First-principles data

Ba<sub>3</sub>Nb<sub>2</sub>O<sub>9</sub>Sc in P-3m1
functional: PBEsol+DMFT
maximum PM-phase persistent d-shell moment: 0.190 μB
maximum short-time (τ = 0) d-shell moment: 1.408 μB